Computed values

r²SCAN ΔSCF on r²SCAN+rVV10 geometries predicts that a surface O atom (bonded to H and 2 La, and to Hf of the adsorbate; level with the adsorbate-free surface's top heavy atom) beside the adsorbed product of the step O-Hf(NMe2)3* + H2O → O-Hf(NMe2)2(OH)* + HNMe2 (earlier: Hf(NMe2)4 binds at O-H and loses NMe2 as HNMe2) on hydroxyl-terminated hexagonal La2O3(0001) with a surface OH density of 10.0 nm⁻² (adsorbed at an areal density of 0.83/nm²) (remark: its lab check passed, but had no case like this; one of several forms of this termination; the surface is metastable, as it has a lower form; the substrate's O line converged slowly; the product may have lower forms) has an initial-state O 1s chemical shift referenced to the substrate signal of 1.36 eV.